Simulation summary

Calculations on Fe$_4$MnNi$_3$Pt$_2$ (Pm, no. 6) with DFT (PBEsol) yield an average DOS within approximately ±0.2 eV of the Fermi level of 0.745 states/eV per atom, a DOS spin polarization near E$_F$ of -38.66 % and a largest single-site spin moment (m$_{max}$) of 3.158 Bohr magnetons.

With PBEsol+D3(BJ), we obtain for ordered Ge$_{0.5}$Si$_{0.5}$BiCl (Pmm2, no. 25) (remark: doubtful: it includes the strain energy of another functional's geometry) a formation enthalpy of 0.03 eV/atom.

With CHGNet 0.3.0 (machine-learned potential), we obtain for CaCu5-type Cu$_5$La an atomic volume of 15.8 Å3/atom.

Calculations on BaHfO2 (R3m) with DFT (PBE) yield a ⟨v$_F$⟩ of 1.906 10⁵ m/s.

With rev-vdW-DF2, we obtain for antimonselite (Sb$_2$Se$_3$) (under biaxial strain of -1.5% in the (100) plane) a strain energy per atom of 3.011 meV/atom and an average in-plane stress (tensile positive) of -1.152 GPa.

With PET-OMat-S (machine-learned potential), we obtain for ScAlP2 (P3m1) (remark: without LO-TO splitting) a highest phonon wavenumber at q = 0 (without LO–TO splitting) of 377 cm-1.

Calculations on Sr2TiBiO6 (P4/mmm) with DFT (PBEsol) (remark: doubtful) yield an average DOS within approximately ±0.2 eV of the Fermi level of 0.066 states/eV per atom.

Calculations on BiCrMoO6 (P42nm) with PBE+U yield a net spin moment of 0.33 μB/atom.

Calculations on ordered WGe$_{0.5}$Si$_{1.5}$ (Cm, no. 8) with r2SCAN meta-GGA yield a lattice parameter a of 8.533 Å, a b of 3.241 Å, a c lattice constant of 6.487 Å, a calculated density of 10.50 g/cm3, an average nearest-neighbor distance of 2.599 Å and a conventional-cell β of 112.3 deg.

With DFT (PBEsol), we obtain for FeH$_2$Zr (Cmmm, no. 65) a formation enthalpy of -0.33 eV/atom.

Calculations on NbO$_6$Pb$_2$Zr (P4/mmm, no. 123) with DFT (PBE) yield a formation enthalpy of -2.20 eV/atom.

With PBE+D3(BJ), we obtain for ordered In$_{0.5}$Ga$_{0.5}$Se$_{0.5}$Te$_{0.5}$ (P$\bar{6}$m2, no. 187) an atomic volume of 29.6 Å3/atom.

Calculations on Cu$_3$Ir$_3$V$_2$ (P$\bar{4}$m2, no. 115) with PET-OMat-S (machine-learned potential) yield an atomic volume of 13.2 Å3/atom.

With r2SCAN meta-GGA, we obtain for AgMo$_3$ (Pm$\bar{3}$m, no. 221) a formation enthalpy of 0.45 eV/atom.

With DFT (PBEsol), we obtain for AsBiGaP (Pmm2, no. 25) a calculated density of 5.890 g/cm3, an average nearest-neighbor distance of 2.500 Å, a lattice parameter a of 4.002 Å, a b of 4.216 Å, a c lattice constant of 6.426 Å and an average distance from the Bi site to its 4 nearest neighbors of 2.807 Å.

With revPBE+D3(BJ), we obtain for 2H-AgGaO$_2$ (remark: doubtful: it includes the strain energy of another functional's geometry) a total-energy difference E − E_I$\bar{4}$2d of -110.5 meV/atom.